First-principles data

crystal, symmetry, system, lab value, theory, remark, result
WZ AlAs, -, -, AlAs (phase not stated): smallest direct gap = 3.05 eV (4 K), HSE06@PBE, -, calculated smallest direct gap 2.487 eV
orthorhombic CdHg4S5(1 0 0), Imm2, slab thickness = 6.2 Å, -, GGA-PBEsol, -, surface energy 0.31 J/m2
tetragonal FeS, -, "two-dimensional (2D) nanosheet, 1L", -, rVV10, -, work function 4.95 eV
rutile VO2(1 0 0), P42/mnm, slab thickness = 4.6 Å, -, PET-OMat-S (machine-learned potential), -, surface energy 1.00 J/m2
monoclinic W3Ge2Si4(0 1 0), C2/m, slab thickness = 6.9 Å, -, GGA-PBE, -, work function 4.33 eV
Zn2SeTe, R3m, "Sb substituting for Se, 1 in 7", -, GGA-PBEsol, -, substitution energy 2.02 eV
monoclinic Ga4Te2SeS, Cm, -, -, r²SCAN+D3(BJ)-ATM, doubtful, mean electron effective mass 0.31 m_e
Li4Fe4P2SbAs, I4mm, -, -, GGA-PBE, doubtful: it includes the strain energy of another functional's geometry, energy of mixing from Li2Fe2PAs and Li2Fe2PSb in the P4mm structure 6.555 meV/atom
monoclinic Hf2CN(0 1 0), C2/m, slab thickness = 8.1 Å, -, GGA-PBE, -, surface energy 3.15 J/m2
rhombohedral Mg2Zn3Te5(0 1 0), R3m, slab thickness = 8.7 Å, -, r²SCAN+D4, -, calculated smallest direct gap 2.734 eV
Ge3H, -, sheet, -, GGA-PBE, -, calculated band gap 0.48 eV
Mo3CP2, R32, "(10-10) surface, 4.7 Å film", -, r²SCAN, -, density of states within about 0.2 eV of the Fermi level 0.611 states/eV per atom
HfTiN2BrCl, Pm, -, -, optB88-vdW, doubtful, hole mass (harmonic mean over directions) 0.515 m_e
BiSc3Se2S4, -, two-dimensional (2D) nanosheet, -, GGA-PBE, doubtful, ionization energy 6.66 eV
HfNI, -, "tellurium at the iodine position in a sheet, on 1 of 8 sublattice sites", -, vdW-DF2, doubtful, work function 4.93 eV
BN, F-43m, "(110) surface, 15.3 Å film", -, PET-OMAD-S (machine-learned potential), -, surface energy 3.03 J/m2